{"compound": "gas-phase reaction CH3CH2NHCH3 → CH3CH2NH + CH3", "method": "a collision-limit estimate on ωB97M(2)//PBE0-D3(BJ) with Lindemann falloff", "remark": "not checked against measurements", "upper-limit log10 k (k in s⁻¹) at 300 °C with 100 Pa of N2 as bath gas": -12.8}
{"compound": "gas-phase dissociative ionization e⁻ + GeMe(OH)2 → Ge(OH)2 + CH3⁺ + 2 e⁻", "method": "B2GP-PLYP-D3(BJ)//ωB97X-D3(BJ)", "remark": "not checked against measurements", "0 K thermochemical threshold energy [eV]": 10.73}
{"compound": "interstitial hydrogen in amorphous indium gallium zinc oxide (In:Ga:Zn = 4:1:1)", "system": "charge -1, as a hydroxyl whose O is bonded to Ga at 1.91 Å, In at 2.28 Å, In at 2.61 Å, with the next O 2.46 Å from H", "method": "r2SCAN", "remark": "a learned potential made the glass; this method's wavenumbers just missed their lab check", "harmonic vibrational frequency of the O-H stretch [cm^-1]": 3668, "r(O–H) [angstrom]": 0.970, "Bader charge of H [e]": 0.56}
{"compound": "H2SO4-aided B-O hydrolysis step in the aqueous etching of borosilicate glass (cluster model B(OH)2-OSi(OH)3)", "system": "3 further explicit waters, etchant at 1 mol/L, its parts already together, associative path", "method": "ωB97M-V/SMD//B3LYP-D4", "remark": "this method missed its lab check", "ΔG‡ at 25 °C (maximum rise in G from the reactants or any prior minimum) [kJ/mol]": 57.8, "log10 of the Eyring rate constant per bond (s⁻¹) at 25 °C and 1 M preassociated etchant": 2.7}
{"compound": "elementary step H2O* + O* → 2OH* on TiN(100) with mixed N/Ti termination", "method": "optB88-vdW//rev-vdW-DF2", "remark": "not checked against measurements", "reaction energy E_rxn, non-interacting separate adsorbates [eV]": -0.65}
{"compound": "polar Pca2₁ Hf0.5Zr0.5O2 containing Y on 6.25% of cation sites together with compensating O-site vacancies on 1.56% of O sites", "system": "clamped to the polar phase's (001) plane at -2% biaxial strain, in its own lowest orientation, one quasi-random Hf15Zr15Y2O63 cell", "method": "LDA", "remark": "not checked against measurements", "energy referenced to the polar Pca21 film [meV per formula unit]": -25.1}
{"compound": "isolated ZrO2(111) slab of 5 cation planes built from the cubic P-43m phase", "system": "with 4 H2O taken up on each face per 45 Å² cell", "method": "r2SCAN+rVV10", "remark": "not checked against measurements; the film left that phase as it relaxed, and what it became depends on the search; some molecules are loosely bound and turn easily; sensitive to the arrangement of H", "effective coordination number (ECoN) of cation layer 1 from the higher-vacuum-level surface": 6.3, "effective coordination number (ECoN) of cation layer 2 from the higher-vacuum-level surface": 6.4, "effective coordination number (ECoN) of cation layer 3 from the higher-vacuum-level surface": 6.5, "effective coordination number (ECoN) of cation layer 4 from the higher-vacuum-level surface": 6.5, "effective coordination number (ECoN) of cation layer 5 from the higher-vacuum-level surface": 6.1}
{"compound": "dissociation of adsorbed CH3CHCH2 into CH3CHCH* and H* on Si-terminated t-MoSi2(112) (tetragonal)", "method": "RPBE//rev-vdW-DF2", "remark": "not checked against measurements", "reaction energy E_rxn, non-interacting separate adsorbates [eV]": -0.24}
{"compound": "gas-phase dissociation V(OMe) → V + OCH3", "method": "ωB97M-V//ωB97X-D3(BJ)", "remark": "not checked against measurements; a ground state's spin is unsure", "bond strength (BDE, 0 K) [eV]": 3.70}
{"compound": "w-CoO(0001) with a bridging OH density of 5.7 × 10¹⁴ cm⁻² (Co native oxide model)", "system": "reaction O-H* + HfCl4 → O-HfCl3* + HCl at a full inhibitor layer of aniline (bound by aniline + OH* → C6H6N* + H2O; 3.6 per nm²), less one molecule per cell,, 1.40 nm² cell", "method": "rev-vdW-DF2//r2SCAN+rVV10", "remark": "not checked against measurements; from a constrained structure, not a true saddle; the true top may be higher; this method nearly closes the oxide's gap", "ΔE_TS (vs. separated reactants) [eV]": -1.57, "activation energy from the adsorbed state [eV]": 0.80, "ΔE_TS = E_TS(with inhibitor) − E_TS(without inhibitor), best site on each surface [eV]": 0.49}
{"compound": "HF adsorbed on 4H-SiC(000-1), with one H on each top C atom", "system": "coverage 1.02 per nm², intact", "method": "r2SCAN+rVV10", "Q_Bader(adsorbate), net [e]": -0.03, "ΔE_vac on adsorption [eV]": 0.63}
{"compound": "bare Cu(111) slab", "system": "reaction Si2Cl6 → Si(SiCl3)Cl2* + Cl* at a full inhibitor layer of butanethiol (bound by BuSH → C4H9S* + ½ H2; 6.1 per nm²), less one molecule per cell,, 1.48 nm² cell, gas at 10 Pa", "method": "transition-state theory on rev-vdW-DF2//r2SCAN+rVV10", "remark": "not checked against measurements; with estimated vibrations", "log10 of the rate constant from the adsorbed state in s⁻¹ at 400 °C": 1.0}
{"compound": "SiO2(101) surface in the α-cristobalite phase with a silanol number of 4.9 OH/nm² (single silanols)", "system": "etch step (*O)Si(OH)3 + H2O(g) + NH3(g) → *OH + NH3(g) + Si(OH)4(g) (H2O breaking the last Si-O back bond, with NH3 as the proton's relay; once the site has reacted with 2 H2O), 1.63 nm² cell", "method": "RPBE//r2SCAN+rVV10", "remark": "not checked against measurements", "E(slab with both reactants co-adsorbed) − E(slab) − ΣE(isolated molecules) [eV]": -0.65, "reaction energy ΔE_r (free reactants → free products) [eV]": -0.16, "energy of reaction from infinitely separated reactants to surface-bound products prior to desorption [eV]": -0.29, "energy to remove the two co-adsorbed product molecules to the gas phase [eV]": 0.13}
{"compound": "the reaction Ir(C2H4)(Cp)* → Ir(Cp)* + C2H4* on Ir(211)", "method": "harmonic transition-state theory on rev-vdW-DF2", "remark": "this method missed its lab check on barriers", "base-10 logarithm of the forward reaction rate constant in s⁻¹ at 200 °C": 11.1, "base-10 logarithm of the forward reaction rate constant in s⁻¹ at 300 °C": 11.5, "base-10 logarithm of the forward reaction rate constant in s⁻¹ at 400 °C": 11.9, "log10 of the reverse rate coefficient in s⁻¹ per surface site at 300 °C, for unit coverages of the reacting species": 2.4}
{"compound": "cubic rhodium", "space_group": "Fm-3m", "system": "freestanding 1.76 nm thick membrane with (111) surface orientation, made, 8 atomic layers, with 8 N atoms/nm² adsorbed in an ordered layer on the top face, 300 K, current along [1-21]", "method": "PBEsol on rescaled r2SCAN geometries", "remark": "not checked against measurements; functionals differ widely on its moments; for the clean film: the relaxation wasn't fully converged", "fraction of the adsorbate-free film's ballistic conductance along the same lattice direction": 0.910}
{"compound": "P21/c monoclinic phase of Hf0.5Zr0.5O2 with Ce dopants occupying 12.5% of cation sites", "system": "clamped to the polar phase's (111) plane at +2% biaxial strain, in its own lowest orientation, one quasi-random Hf14Zr14Ce4O64 cell", "method": "LDA", "remark": "not checked against measurements", "shortest lattice parameter of the pseudocubic cell [angstrom]": 4.972, "median of the three pseudocubic lattice parameters [angstrom]": 5.096, "max(a_pc, b_pc, c_pc) [angstrom]": 5.321}
{"compound": "amorphous WO3 with 4.1 OH per nm² (a model of tungsten's native oxide)", "system": "reaction O-H* + MoO2(acac)2 → O-MoO(OH)(acac)2* (MoO2(acac)2 = bis(acetylacetonato)dioxomolybdenum), 1.46 nm² cell", "method": "optB88-vdW//r2SCAN+rVV10", "remark": "not checked against measurements; one patch of a glass that a learned potential made", "reaction energy to the adsorbed products, relative to the separated reactants [eV]": -0.94}
{"compound": "gas-phase dissociation Mg(OEt) → Mg + OEt", "method": "ωB97M-V//ωB97X-D3(BJ)", "remark": "not checked against measurements; unsure, as CCSD(T) disagrees; a structure keeps a stray imaginary mode", "bond strength (BDE, 0 K) [eV]": 2.20}
{"compound": "the reaction Ta(N(CH3)2)* + H* → Ta* + HN(CH3)2* on Al-terminated Al3Ta(110)", "method": "optB88-vdW//rev-vdW-DF2", "remark": "the same calculation in rev-vdW-DF2 missed its lab check; the saddle is only one stage's, and another may be higher; DFT didn't follow the whole path", "E_TS − E_IS, with the reactants adsorbed separately as the initial state [eV]": 1.05}
{"compound": "amorphous In-Ga-Zn oxide (In:Ga:Zn = 1:3:2)", "system": "Ga atom (bonded to 4 O at 1.84 to 1.86 Å), defect-free, quenched sample 5", "method": "r2SCAN with semicore states", "remark": "such values missed their lab check; a learned potential made the glass", "⁷¹Ga quadrupolar coupling constant C_Q [MHz]": -11.4}
{"compound": "gaseous EtCOMe", "system": "name: 2-butanone", "method": "binary-encounter-Bethe (BEB) theory on Hartree-Fock orbitals with an ωB97M-V threshold", "remark": "not checked against measurements", "electron-impact TICS at 10 eV [Å²]": 0.0458, "electron-impact TICS at 12 eV [Å²]": 0.255, "electron-impact TICS at 15 eV [Å²]": 0.834, "electron-impact TICS at 20 eV [Å²]": 2.99, "electron-impact TICS at 30 eV [Å²]": 6.70, "electron-impact TICS at 50 eV [Å²]": 10.1}
{"compound": "cubic tantalum carbide", "space_group": "Fm-3m", "system": "in tension along [100], other stresses relaxed", "method": "r2SCAN", "minimum eigenvalue of the acoustic tensor at 5% tensile strain [GPa]": 153.2}
{"compound": "bare Pnma-NiSi(010) (shortest cell edge along b)", "system": "surface Si atom (bonded to 4 Ni and Si, and to F of the adsorbate; 0.1 Å above the adsorbate-free surface's top heavy atom) beside reacted BF3 (split into BF2 (on Si) and F (on Si)), coverage 0.89 per nm²", "method": "r2SCAN on r2SCAN+rVV10 geometries", "remark": "the thin slab distorts; the surface is metastable, as it has a lower form; other products may be lower", "Si Bader charge (ground state) [e]": 1.07, "Bader atomic charge q(Si) in the core-hole final state, hole charge counted [e]": 0.42}
{"compound": "MFM capacitor of tetragonal (P4mm) BaTiO3 (001) with its Co-terminated CoAl(001) top and bottom electrodes shorted", "system": "17 cation planes thick, ending in TiO2, CsCl-type CoAl strained to fit the film, abrupt single-domain model", "method": "spin-polarized r2SCAN+rVV10 on geometries relaxed without spin", "remark": "the same calculation in HSE06 missed its lab check; carriers spilled into the film in r2SCAN+rVV10, so barriers and fields reflect a pinned band edge, not the interface", "electron Schottky barrier height with polarization pointing away from the interface [eV]": 0.53, "E_C − E_F at the interface that the polarisation points towards [eV]": -0.05, "p-type Schottky barrier with polarisation pointing away from the interface [eV]": 1.68, "hole Schottky barrier height with polarization pointing toward the interface [eV]": 2.26}